Calculated properties

[PET-OMAD-S (machine-learned potential)] V5TaN6 [P-62m]: C44 = 180.7 GPa, maximum zone-centre vibrational frequency of the computational cell = 743.6 1/cm, Poisson's ratio (Hill) = 0.246, polycrystalline P-wave velocity = 8.295 km s⁻¹, polycrystalline transverse sound velocity = 4.816 km s⁻¹, elastic Debye temperature θ_D = 773.6 K
[SevenNet-l3i5+D3(BJ) (machine-learned potential)] Ba5Ta2Nb2O15 [P-3m1]: C44 = 46.77 GPa